- H_i near the a-Y2O3/a-SiO2 interface, d = 5.6 Å into a-Y2O3 (interface 2), coordination 1 O + 1 Y for charge +1 and 4 Y for charge -2: HSE06 hybrid DFT (remark: one site in one model; its depth differs with its charge; this method missed its lab check) isotropic 89Y hyperfine parameter at the most spin-polarized atom in charge state -2 -87.9 MHz